We ran LAK on r²SCAN geometries on a Ga atom (bonded to 4 O; 3.46 Å from the defect) at interstitial H (charge -1; as H on metal; nearest metals Zn at 1.7 Å, Zn at 1.7 Å, Ga at 2.8 Å, Zn at 3.4 Å and Ga at 3.5 Å) in amorphous InGaZnO4 (remark: such values missed their lab check; a learned potential made the glass; usually not the lowest form at this charge; includes a lasting rearrangement of the glass) and found that its ⁷¹Ga QCC (C_Q) is -17.2 MHz.